DFT results

Within r²SCAN molecular dynamics, the recoil ejection of Si from the surface of bare CoSi2(111), ending in a Si-Co-Si trilayer (kick along the outward normal to the Si atom, which has 3 Si-Si and 3 Si-Co bonds to the surface and is outermost, 1.10 nm² cell at 0 K, one trajectory after a recoil of 6.962 eV) is found to have a force pulling the Si back (at 7.9 fs) of 2.06 eV/Å, a force pulling the Si back (at 16.46 fs) of 2.77 eV/Å, a force pulling the Si back (at 24.56 fs) of 2.80 eV/Å, a force pulling the Si back (at 36.2 fs) of 2.47 eV/Å, a force pulling the Si back (at 50.89 fs) of 1.42 eV/Å and a force pulling the Si back (at 66.29 fs) of 1.01 eV/Å.